First-principles data

With r²SCAN, we obtain for TlPdInF6 [C2] a nearest-neighbour Pd–F distance of 1.98 Å, a nearest-neighbour In–F distance of 2.01 Å and a nearest-neighbour Tl–F distance of 2.61 Å.